DFT results

crystal & space group & functional & result \\
\hline
ZrCoCuZn & F-43m & DFT (PBEsol) & single-crystal elastic constant C12 139.2 GPa; single-crystal elastic constant C44 49.21 GPa; largest local magnetic moment (spin contribution) 0.352 μ_B; Voigt-Reuss-Hill Poisson ratio ν_VRH 0.394; polycrystalline P-wave velocity 4.894 km/s; transverse sound velocity vt of the polycrystalline aggregate 2.046 km/s \\
tetragonal FeAg2Cu & P4/mmm, no. 123 & DFT (PBEsol) & single-crystal elastic constant C12 87.78 GPa; single-crystal elastic constant C13 119.5 GPa; single-crystal elastic constant C33 172.8 GPa; single-crystal elastic constant C44 73.16 GPa; largest local magnetic moment (spin contribution) 2.843 μ_B; Voigt-Reuss-Hill Poisson ratio ν_VRH 0.347 \\